crystal; case; theory; remark; result
H/Si(100)-(2×1) (1 ML, one H per dimer atom); "surface Si atom (bonded to 3 Si, and to Si of the adsorbate; level with the adsorbate-free surface's top heavy atom) beside the adsorbed product of the step Si-H* + SiPh(OMe)3 → Si-SiPh(OMe)2* + MeOH, areal coverage of 0.85 per square nanometer"; PBEsol ΔSCF on r²SCAN+rVV10 geometries; "its lab check passed, but had no case like this; the product may have lower forms"; "Si 2p3/2 binding energy (referenced to the vacuum level of the adsorbate-free surface, calibrated to one measured line) 103.94 eV; Si 2p3/2 relative binding energy (substrate line set to zero) -0.05 eV"
clean NiSi(010) slab (Miller indices referred to the Pnma cell with b shortest); "Si atom (in SiH3; bonded to 3 H, and to 2 Ni and Si of the surface) of reacted SiH3Cl (split into SiH3 (on Ni and Si) and Cl (on Si)), areal coverage of 0.89 per square nanometer"; RPBE ΔSCF on r²SCAN+rVV10 geometries; "its lab check passed, but had no case like this; the thin slab distorts; the surface is metastable, as it has a lower form; other products may be lower"; "Fermi-referenced Si 2p3/2 XPS binding energy calibrated to a single measured peak 100.12 eV; Si 2p3/2 relative binding energy (substrate line set to zero) 0.44 eV"
pristine CoSi2(111) terminated by a complete Si–Co–Si triple layer; "surface Si atom (bonded to 3 Co and 3 Si, and to O of the adsorbate; 0.1 Å below the adsorbate-free surface's top heavy atom) beside intact adsorbed MeOH, areal coverage of 0.91 per square nanometer"; RPBE ΔSCF on r²SCAN+rVV10 geometries; its lab check passed, but had no case like this; "Fermi-referenced Si 2p3/2 XPS binding energy calibrated to a single measured peak 99.68 eV; Si 2p3/2 relative binding energy (substrate line set to zero) 0.19 eV"
(101) surface of α-cristobalite SiO2 bearing 2.4 trimethylsiloxy and 2.4 OH groups per square nanometer; "surface Si atom (bonded to O and 2 C, and to F of the adsorbate; 1.4 Å below the adsorbate-free surface's top heavy atom; one of 2 alike) beside reacted ClF3 (split into CH3Cl (with CH3 from the slab, with no bond to the surface), CH3F (with CH3 from the slab, with no bond to the surface) and 2 × F (on Si)), areal coverage of 0.61 per square nanometer"; PBEsol ΔSCF on r²SCAN+rVV10 geometries; "its lab check passed, but had no case like this; one of several forms of this termination; other products may be lower"; "Si 2p3/2 binding energy (referenced to the vacuum level of the adsorbate-free surface, calibrated to one measured line) 106.71 eV; Si 2p3/2 relative binding energy (substrate line set to zero) -0.87 eV"
hydroxylated m-HfO2(-111) with terminal and bridging OH coverages of 2.3 and 2.3 nm⁻²; Si atom (bonded to H and 3 C) of intact adsorbed SiHMe3, areal coverage of 0.76 per square nanometer; PBEsol ΔSCF on r²SCAN+rVV10 geometries; its lab check passed, but had no case like this; Si 2p3/2 binding energy (referenced to the vacuum level of the adsorbate-free surface, calibrated to one measured line) 105.72 eV
bare C54-TiSi2(001); "surface Si atom (bonded to 2 Si and 4 Ti, and to N of the adsorbate; level with the adsorbate-free surface's top heavy atom) beside intact adsorbed pyridine, coverage 0.64 per nm²"; PBEsol ΔSCF on r²SCAN+rVV10 geometries; "its lab check passed, but had no case like this; the thin slab distorts; the surface is metastable, as it has a lower form"; "Fermi-referenced Si 2p3/2 XPS binding energy calibrated to a single measured peak 99.71 eV; Si 2p3/2 relative binding energy (substrate line set to zero) 0.55 eV"
β-Si3N4(0001) with 6.0 OH and 6.0 NH per nm²; "Si atom (in C3H9Si; bonded to 3 C, and to O of the surface) of the adsorbed product of the step O-H* + SiMe3(NMe2) → O-SiMe3* + HNMe2, coverage 0.67 per nm²"; PBEsol ΔSCF on r²SCAN+rVV10 geometries; "its lab check passed, but had no case like this; the surface is metastable, as it has a lower form; the product may have lower forms"; "Si 2p3/2 binding energy (referenced to the vacuum level of the adsorbate-free surface, calibrated to one measured line) 106.44 eV; Si 2p3/2 relative binding energy (substrate line set to zero) -0.48 eV"
clean α-Al2O3(0001) slab; "Si atom (in C2H7Si; bonded to H and 2 C, and to O of the surface) of reacted SiHMe3 (split into C2H7Si (on Al and O) and CH3 (on Al)), areal coverage of 0.73 per square nanometer"; HSE06 ΔSCF on r²SCAN+rVV10 geometries; "its lab check passed, but had no case like this; other products may be lower"; Si 2p3/2 binding energy (referenced to the vacuum level of the adsorbate-free surface, calibrated to one measured line) 106.88 eV
gaseous silicon tetrafluoride (SiF4); Si atom (bonded to 4 F), isolated molecule; HSE06 ΔSCF on r²SCAN+rVV10 geometries; -; "binding energy E_b of the silicon 2p3/2 level with respect to the vacuum level on a scale anchored to one measured peak 111.97 eV; E_B(Si 2p3/2) − E_B(Si 2p3/2 of Si bonded to 4 H in gas-phase SiH4) 4.87 eV"
clean RuAl(110); "Si atom (in SiH; bonded to H, and to 2 Ru of the surface) of reacted SiH2 (split into SiH (on Ru) and H (on Ru)), areal coverage of 1.00 per square nanometer"; r²SCAN ΔSCF on r²SCAN+rVV10 geometries; "its lab check passed, but had no case like this; other products may be lower"; Fermi-referenced Si 2p3/2 XPS binding energy calibrated to a single measured peak 99.17 eV
Ru(0001), with a quarter layer of O in hcp hollows (2×2); Si atom (bonded to 3 H and N) of intact adsorbed SiH3(NMe2), coverage 0.99 per nm²; RPBE ΔSCF on r²SCAN+rVV10 geometries; "its lab check passed, but had no case like this; at best metastable, as a reacted form is lower"; Fermi-referenced Si 2p3/2 XPS binding energy calibrated to a single measured peak 100.81 eV
clean Ir(111) surface; "Si atom (in SiH; bonded to H, and to 3 Ir of the surface) of reacted SiH4 (split into SiH (on Ir) and 3 × H (on Ir)), areal coverage of 0.98 per square nanometer"; PBEsol ΔSCF on r²SCAN+rVV10 geometries; "its lab check passed, but had no case like this; other products may be lower"; Fermi-referenced Si 2p3/2 XPS binding energy calibrated to a single measured peak 99.94 eV